First-principles data

According to HSE06 hybrid DFT, H(i) in hexagonal gallium mononitride (charge 0, spin 1/2, about C3v symmetry, nucleus: Ga with 4 N at 1.94 to 1.96 Å, 3.8 Å from the atom with the most spin, mean of 3 alike) (remark: this charge is never the stable one) has an e²qQ/h for ⁶⁹Ga of 2.78 MHz, an asymmetry parameter η of 0.17, a ∫(ρ↑ − ρ↓) dV over the atom's Voronoi cell of 0.002 electrons, a p-orbital spin population in the atom's PAW sphere of 0.001 electrons and a d-projected spin magnetization within the atom's PAW sphere of 0.001 electrons.
At the DD-PBE0 on HSE06 geometries level, C(O)–Vac(O) in beta-gallium sesquioxide (C2/m) (charge +1, spin 1/2, on the O site with 3 Ga at a mean 1.91 Å and the O site with 4 Ga at a mean 2.01 Å, about Cs symmetry, nucleus: Ga with 3 O at 1.87 to 1.89 Å and 1 C at 1.94 Å, 1.94 Å from the atom with the most spin) (remark: this charge is never the stable one) shows an e²qQ/h for ⁶⁹Ga of -40.9 MHz and a ∫(ρ↑ − ρ↓) dV over the atom's Voronoi cell of 0.018 electrons.
At the r2SCAN on HSE06 geometries level, Mn(Ga) in indium gallium zinc oxide (InGaZnO4) (P2/m) (Ga and Zn ordered in rows, charge 0, spin 2, about Cs symmetry, nucleus: Ga with 5 O at 1.87 to 2.18 Å, 3.33 Å from the atom with the most spin, mean of 2 alike) shows an e²qQ/h for ⁶⁹Ga of 11.2 MHz and a ∫(ρ↑ − ρ↓) dV over the atom's Voronoi cell of 0.006 electrons.